crystal, symmetry, functional, mass density [g cm⁻³], energy relative to competing phases [meV per atom]
Co1 O10 P2 V2, "P21/c, #14", r2SCAN+U, 3.72, -30